First-principles data

According to DFT-r2SCAN, C2 Si1 Ti1 in #8 (P = 6 GPa) has a hole mass (harmonic mean over directions) of 0.806 m_e.
According to DFT (LDA), Cd1 Se2 Zn1 in #156 has a hole mass (harmonic mean over directions) of 0.192 m_e.
According to DFT (LDA), Al2 B1 Ga1 N4 in #8 has a hole mass (harmonic mean over directions) of 0.793 m_e.
Experiment gives GaP (F-43m) a hole mass of 0.5 m_e (298 K). At the DFT-PBE level, wurtzite GaP shows a hole mass (harmonic mean over directions) of 0.232 m_e.